Calculated properties

amorphous form of InGaZnO4, O atom (bonded to 2 In and 1 Ga; 2.53 Å from the defect) at interstitial H (charge -1; as a hydroxyl; nearest metals In at 2.6 Å, Zn at 2.6 Å, Ga at 2.7 Å, Ga at 2.8 Å and In at 3.0 Å) by r2SCAN meta-GGA (remark: such values missed their lab check; a learned potential made the glass; metals trap two of the electrons, and in HSE06 such forms are almost never as stable as charge +1; includes a lasting rearrangement of the glass) => ¹⁷O C_Q 5.39 MHz, ηQ 0.51